HSE06 ΔSCF on r2SCAN geometries run on beta-Si3N4 in P63/m, Ge on Si's site next to a vacancy of N, charge +1, on the N site with 3 Si at 1.73 to 1.74 Å, atom: N with 2 Si at 1.71 to 1.74 Å and 1 Ge at 1.89 Å, 1.9 Å from the defect (remark: such values missed their lab check) finished: N 1s binding energy shift with respect to the corresponding site in the pristine bulk = 0.12 eV, N 1s XPS chemical shift vs. the mean of all nitrogen sites in the defect-free crystal = 0.22 eV
HSE06 ΔSCF on r2SCAN+rVV10 geometries run on monoclinic HfO2(-111) hydroxylated to 2.3 bridged and 2.3 terminal OH groups/nm², N atom (in C4H13HfN2; bonded to 2 C and Hf) of the adsorbed product of the step O-Hf(NMe2)3* → O-HfH(NMe2)2* + MeN=CH2 (earlier: Hf(NMe2)4 binds at O-H and loses NMe2 as HNMe2), at a coverage of 0.76/nm² (remark: not checked against measurements; the product may have lower forms) finished: N 1s binding energy shift relative to N bonded to 2 C and one Hf in gas-phase TDMAH = -0.27 eV